First-principles data

formula; symmetry; case; method; result
C₁₃H₁₀ClN₃OS; P1̄, #2; -; r2SCAN with spin–orbit coupling; "spin-splitting energy ΔE (VB) 0.00 meV; k-linear spin-splitting coefficient of the valence band 0.00 eV Å; conduction-band spin splitting 0.00 meV; SOC-induced spin-splitting parameter α (conduction band) 0.00 eV Å"
CaSn2O5; P-1; -; DFT (r2SCAN); "electron effective mass at 13° from the b axis 0.32 mₑ; conduction-band effective mass 14° off the bc-plane normal 0.34 mₑ; electron m* at 8° relative to the a–b plane normal 0.37 mₑ"
Ba5Sn2Sb; I4/mcm; 121Sb Mössbauer spectrum; DFT (r2SCAN); "chemical isomer shift of antimony with respect to InSb 1.05 mm/s; quadrupole coupling eQV_zz at the Sb site -1.99 mm/s; Sb-site V_zz 4.54 ×10²¹ V/m²; Sb quadrupolar asymmetry parameter η_Q 0.00"
SnSr₄At₄; C2/m, #12; -; r2SCAN+rVV10; "Sn 5s orbital occupancy per atom 1.7; mean energy of the filled tin 5s states measured from the valence band edge -6.41 eV; Sn 5p orbital occupancy per atom 4.6; mean energy of the filled tin 5p states measured from the valence band edge -0.81 eV; At 6p orbital occupancy per atom 5.7; mean energy of the filled astatine 6p states measured from the valence band edge -4.22 eV"
Ga₂CoSc₅; Pbam, #55; -; DFT (r2SCAN); net magnetic moment μ 0.00 Bohr magnetons per atom
BaRh2Cu3; Cmcm; -; DFT (r2SCAN); net magnetic moment μ 0.00 Bohr magnetons per atom
one-dimensional long-period superstructure Cu₃Pd; P4/mmm, #123; -; DFT (r2SCAN); "real part ε_1 of the complex permittivity for 633 nm light -10; imaginary relative permittivity (2nk) at 633 nm 16"
In₂ScSr; P4/mmm, #123; -; DFT (r2SCAN); "wavelength at the reflectance minimum 460 nm; reflectance at the dip 51 %"
Ca2MgCu3Ga4; P-4m2; -; DFT (r2SCAN); "magnitude of e²qQ/h at the Mg site 2.95 MHz; frequency of the uppermost Mg NQR line 0.886 MHz"
Sr8As5I; I-4; -; r2SCAN+rVV10; "average Sr Bader charge 1.38 e; average As Bader charge -2.03 e; average I Bader charge -0.91 e"
AlZnTa₂; Amm2, #38; -; DFT (r2SCAN); "reflectivity (450 nm) 47 %; reflectivity (550 nm) 52 %; reflectivity (633 nm) 50 %; reflectivity (650 nm) 50 %"
La₂SeS₂; Cmc2₁, #36; -; r2SCAN+rVV10 shifted to the HSE06 gap; "computed optical absorption onset relative to E_g 0.62 eV; photon energy hν at the 10 per micron onset of direct absorption 3.00 eV; direct contribution to the absorption coefficient at 589 nm 1.3 per μm; η_max of an ideal 0.5 μm thick solar cell (direct transitions only) 13.9 %"
NpBaRb₂O₅; Immm, #71; -; r2SCAN+U; "NN Np–O separation 2.02 Å; NN Rb–O separation 2.83 Å; NN Ba–O separation 3.00 Å"
Ga₅NiU; P4/mmm, #123; -; DFT (r2SCAN); net magnetic moment μ 0.00 Bohr magnetons per atom
FeTlBr₃; Pnma, #62; -; r2SCAN+U+rVV10; mean atomic volume 27.5 Å^3/atom
Rb2KUCl8; P2/m; -; r2SCAN+U; "formation energy relative to the convex hull 84 meV atom⁻¹; mass density 2.65 g/cm3"